- L12 Ni3Sn in Pm-3m: DFT-r2SCAN net magnetization 0.00 μ_B/atom
- Rb2CuAuCl6 in I4/mmm: r2SCAN+D3 net magnetization 0.00 μ_B/atom
- VOBrCl in C2: r2SCAN+rVV10 net magnetization 0.00 μ_B/atom
- Ti$_{5}$W$_{3}$B$_{4}$N$_{4}$ in Amm2, no. 38: DFT-r2SCAN net magnetization 0.00 μ_B/atom
- Rh$_{4}$Cu$_{2}$P$_{3}$ in P-3m1, no. 164: DFT-r2SCAN net magnetization 0.00 μ_B/atom
- DySeF in P4/nmm, no. 129: DFT-r2SCAN (remark: 4f moments left out) net magnetization 0.00 μ_B/atom
- ordered Mg$_{0.5}$Zn$_{0.5}$Pt in I4/mmm, no. 139: DFT-r2SCAN net magnetization 0.00 μ_B/atom
- LiSrN in P42/mmc: r2SCAN+rVV10 net magnetization 0.00 μ_B/atom
- Ti$_{3}$FeIr$_{4}$B$_{2}$ in P4/mbm, no. 127: DFT-r2SCAN net magnetization 0.00 μ_B/atom
- KCdP in P4/nmm, no. 129: r2SCAN+rVV10 net magnetization 0.00 μ_B/atom
- 9R-BaGeO$_{3}$: DFT-r2SCAN net magnetization 0.00 μ_B/atom
- LiNbIrSn in F-43m, no. 216: DFT-r2SCAN net magnetization 0.25 μ_B/atom